Task: estimate the GAM result for VTiO₄ (I4₁md).
Answer: net magnetic moment μ 0.17 Bohr magnetons per atom

Task: estimate the HSE06 result for MnNa₂Br₂Cl₂ (Pmm2).
Answer: net magnetic moment μ 0.71 Bohr magnetons per atom

Task: estimate the HSE06 result for a (1 0 0) slab of CrMn₂GeN (I4/mcm) (7.8 Å thick film).
Answer: net magnetic moment μ 1.55 Bohr magnetons per atom

Q: What does LDA give for IrCo3Ni (R3m)?
A: The net magnetic moment μ is 1.06 Bohr magnetons per atom.

Q: What does PBEsol+U give for Cr₂O₃ (Immm) (remark: not the ground state)?
A: The net magnetic moment μ is 1.20 Bohr magnetons per atom.

Task: estimate the r2SCAN result for the (100) surface of Zn2VO4 (C2/m) (10.2 Å film).
Answer: net magnetic moment μ 0.14 Bohr magnetons per atom

Task: estimate the r2SCAN result for a (0 1 0) slab of double perovskite ReFeCa₂O₆ (8.3 Å thick film) (remark: doubtful).
Answer: net magnetic moment μ 0.43 Bohr magnetons per atom

Task: estimate the HISS result for a (1 0 0) slab of MnSc₂Ge₂ (P4/mbm) (9.8 Å thick film) (remark: not the ground state).
Answer: net magnetic moment μ 0.93 Bohr magnetons per atom

Task: estimate the r2SCAN result for a (11-20) slab of Al₄RhIr₂Ti (R-3m) (10.7 Å thick film) (remark: not the ground state).
Answer: net magnetic moment μ 0.11 Bohr magnetons per atom

Q: What does r2SCAN give for a (1 1 0) slab of inverse Heusler GaCoMn₂ (4.0 Å thick film)?
A: The net magnetic moment μ is 2.39 Bohr magnetons per atom.

Q: What does HSE06 give for the (11-20) surface of Co2AgAl (P-6m2) (4.0 Å film) (remark: doubtful: the run may have ended in a false, metastable or unconverged electronic or spin state)?
A: The net magnetic moment μ is 1.00 Bohr magnetons per atom.

Q: What does PBEsol give for a (110) thin film of Co₂TiSi (around 8 angstroms thick, outermost cobalt swapped out for nickel) (remark: doubtful)?
A: The net magnetic moment μ is 0.22 Bohr magnetons per atom.